We ran HSE06 on Zr3TaC2N2 [R-3m, no. 166] and found that its density of states within about 0.4 eV of the Fermi level is 0.258 states/eV per atom.